Computed values

According to DFT-PBEsol, MgAl in Cmcm has a D(E) averaged from about 0.2 eV below to about 0.2 eV above E_F of 0.425 states/eV per atom, a Drude plasma energy ħω_p averaged over directions of 8.650 eV and a ρ × λ (directional average) of 8.223 10⁻¹⁶ Ω m².
At the LAK level, ScAgPtZn in F-43m shows a D(E) averaged from about 0.2 eV below to about 0.2 eV above E_F of 0.503 states/eV per atom and a mean carrier speed at the Fermi energy of 6.513 10⁵ m/s.
At the LAK level, MgPt2Al in P4/mmm (on the lattice of MgAu2Al) shows a D(E) averaged from about 0.2 eV below to about 0.2 eV above E_F of 0.440 states/eV per atom and a mean carrier speed at the Fermi energy of 7.276 10⁵ m/s.
At the DFT (LDA) level, Y2CuZnAs2O2 in P-4m2 (+2.4% biaxial strain in the (110) plane) shows a D(E) averaged from about 0.2 eV below to about 0.2 eV above E_F of 0.181 states/eV per atom, a strain energy of 9.152 meV atom⁻¹ and a mean in-plane stress σ_∥ (positive = tensile) of 3.711 GPa.
According to DFT-PBEsol, In2Ga2Sb3As in P3m1 (-3% biaxial strain in the (0001) plane) has a D(E) averaged from about 0.2 eV below to about 0.2 eV above E_F of 0.112 states/eV per atom, a strain energy of 18.00 meV atom⁻¹ and a mean in-plane stress σ_∥ (positive = tensile) of -3.290 GPa.
At the DFT-HSE06 level, Al3W2V in P4/mmm (on the lattice of Ta3W2V) shows a D(E) averaged from about 0.2 eV below to about 0.2 eV above E_F of 0.417 states/eV per atom, a spin polarisation in the vicinity of the Fermi level of -0.14 % and a maximum local spin moment of 3.057 Bohr magnetons.
According to SOGGA11, Rh2PtCu3 in Amm2 (+2.25% shear strain between [100] and [010]) has a D(E) averaged from about 0.2 eV below to about 0.2 eV above E_F of 1.272 states/eV per atom, a strain energy of 2.001 meV atom⁻¹ and a shear stress σ_s of 2.105 GPa.
At the HISS+SOC level, W3Al2 in P4/mbm shows a D(E) averaged from about 0.2 eV below to about 0.2 eV above E_F of 0.512 states/eV per atom.
At the DFT-PBEsol level, Ta2TiNb3 in R-3m shows a D(E) averaged from about 0.2 eV below to about 0.2 eV above E_F of 1.080 states/eV per atom, a Hill shear modulus of 55.05 GPa, an E_VRH of 150.0 GPa, an elastic stiffness constant C11 of 272.2 GPa, an elastic stiffness constant C12 of 151.8 GPa and an elastic stiffness constant C13 of 140.8 GPa.
According to r2SCAN-L, AlHf4N4 in I4/m has a D(E) averaged from about 0.2 eV below to about 0.2 eV above E_F of 0.453 states/eV per atom.
According to HISS, Ti2VSi3 in Amm2 (at 8 GPa) has a D(E) averaged from about 0.2 eV below to about 0.2 eV above E_F of 0.261 states/eV per atom.
At the DFT-PBEsol level, MgAu2GeO4 in I-4 shows a D(E) averaged from about 0.2 eV below to about 0.2 eV above E_F of 0.391 states/eV per atom.
According to DFT-PBEsol, LaAuSn in P63mc (+2% biaxial strain in the (0001) plane, other dimensions held) (remark: doubtful: the average over energy may be far from the value at the Fermi level itself, and can even change the other way) has a D(E) averaged from about 0.2 eV below to about 0.2 eV above E_F of 0.225 states/eV per atom.
According to rSCAN, WCu in Pmmn has a D(E) averaged from about 0.2 eV below to about 0.2 eV above E_F of 0.412 states/eV per atom and a mean carrier speed at the Fermi energy of 5.431 10⁵ m/s.
According to DFT-r2SCAN, CaSc2Pd3 in P4/mmm has a D(E) averaged from about 0.2 eV below to about 0.2 eV above E_F of 0.580 states/eV per atom.
According to DFT-r2SCAN, SnReS3Se in P3m1 has a D(E) averaged from about 0.2 eV below to about 0.2 eV above E_F of 0.369 states/eV per atom.
At the DFT (LDA) level, Sn2S3 in P-3m1 shows a D(E) averaged from about 0.2 eV below to about 0.2 eV above E_F of 0.408 states/eV per atom.
According to optB86b-vdW, ZnSn2 in C2/m has a D(E) averaged from about 0.2 eV below to about 0.2 eV above E_F of 0.489 states/eV per atom and a mean carrier speed at the Fermi energy of 11.00 10⁵ m/s.
According to DFT-r2SCAN, AgCu2AsTe4 in I-42m (+1.6% biaxial strain in the (001) plane, other dimensions held) has a D(E) averaged from about 0.2 eV below to about 0.2 eV above E_F of 0.233 states/eV per atom, a strain energy of 4.936 meV atom⁻¹ and a mean in-plane stress σ_∥ (positive = tensile) of 1.689 GPa.
According to MS-B86bl, HfFeNiSi2 in I-4m2 (-0.8% uniaxial strain along [001]) has a D(E) averaged from about 0.2 eV below to about 0.2 eV above E_F of 0.465 states/eV per atom, a strain energy of 0.838 meV atom⁻¹ and a longitudinal stress in uniaxial tension (+) or compression (−) of -2.284 GPa.
At the DFT-r2SCAN level, SrCa2LaNi in P4/mmm (-2.25% biaxial strain in the (100) plane) shows a D(E) averaged from about 0.2 eV below to about 0.2 eV above E_F of 0.726 states/eV per atom, a strain energy of 7.734 meV atom⁻¹ and a mean in-plane stress σ_∥ (positive = tensile) of -1.571 GPa.
According to PBEsol+SOC, NiAs-type TiS has a D(E) averaged from about 0.2 eV below to about 0.2 eV above E_F of 0.637 states/eV per atom.
At the HISS level, RhPdCu6 in P4/mmm (remark: doubtful) shows a D(E) averaged from about 0.2 eV below to about 0.2 eV above E_F of 0.302 states/eV per atom.
At the AM05 level, In in Cmcm (remark: doubtful: the k-mesh, or the interpolation on it, may be too coarse) shows a D(E) averaged from about 0.2 eV below to about 0.2 eV above E_F of 0.470 states/eV per atom.